Calculated properties

4-atom tungsten nucleus on α-cristobalite SiO₂(101) bearing 4.9 single (non-geminal) silanols per nm² / r2SCAN+rVV10 (remark: this method missed its lab check; reactions weren't searched for, so a lower one may exist) / energy of the surface-bond-breaking configuration relative to the lowest-energy intact configuration -1.57 eV
Ta_5 adsorbed on O-for-N substituted TiN(111) (the next N layer fully replaced by O) / r2SCAN+rVV10 (remark: an idealized termination; this method missed its lab check; reactions weren't searched for, so a lower one may exist) / energy of the surface-bond-breaking configuration relative to the lowest-energy intact configuration -4.58 eV
a 5-atom Cu cluster on Si(100)-(2×1), with one OH and one H on each dimer, and every OH on the same side of the row / r2SCAN+rVV10 (remark: this method missed its lab check; reactions weren't searched for, so a lower one may exist) / energy of the surface-bond-breaking configuration relative to the lowest-energy intact configuration -0.79 eV